crystal; case; method; remark; S 2p binding energy minus that of sulfur substituting for oxygen in charge state 0 [eV]
β-gallium oxide; S replacing O paired with S replacing O, charge +2, on the O site with 3 Ga at 1.84 to 1.94 Å, atom: S with 1 S at 2.06 Å and 3 Ga at 2.27 to 2.60 Å, part of the defect; PBEsol ΔSCF on r2SCAN geometries; such values missed their lab check, which had only other elements; 2.28